Computed values

Ba3(BO3)P [P63/mmc] by GW (G0W0 from r2SCAN) => computed band gap 2.90 eV
GeLi2O4Sn [C2] by G0W0 with spin-orbit coupling => computed band gap 4.34 eV
Al2As3Ga2Sb [Fmm2] by HSE06 hybrid DFT => computed band gap 1.36 eV
Ge2La2Mg [P4/mbm] by r2SCAN+rVV10 => computed band gap 0.00 eV
AsLiSr [Pnma], start: r²SCAN by GW (G0W0 from r2SCAN) => computed band gap 2.16 eV
Mn2TlAsSe [I4mm] by HSE06 hybrid DFT => computed band gap 1.49 eV
molybdenum diselenide (MoSe2) [P31m] by HSE06 hybrid DFT => computed band gap 0.60 eV [measured: MoSe2 (P63/mmc): band gap = 1.1 eV (n-type)]
BaF8Lu2 [C2/m] by r2SCAN meta-GGA => computed band gap 7.57 eV